Computed values

Experiment gives undoped ZnS (4H, P63mc) a band gap of 3.85 eV. B3PW91 predicts that Ge substituting for S (site 1 of 2) in 4H-ZnS (P63mc) (1 in 16) (remark: doubtful) has a theoretical width of the largest electronic gap close to E_F of 1.027 eV, a total spin magnetic moment of the cell of 0.500 μB and a maximum site-projected spin moment of 0.150 μB.